First-principles data

Within r²SCAN, LiVO2(TeO3) [P212121] is found to have an elastic constant C$_{44}$ of 31.7 GPa, an elastic constant C$_{55}$ of 41.5 GPa and an elastic constant C$_{66}$ of 30.2 GPa.